## Rb2S4Zn3 in Ibam
hybrid DFT (HSE06) results
lattice constant a: 5.803 Å
lattice constant b: 11.16 Å
lattice constant c: 13.66 Å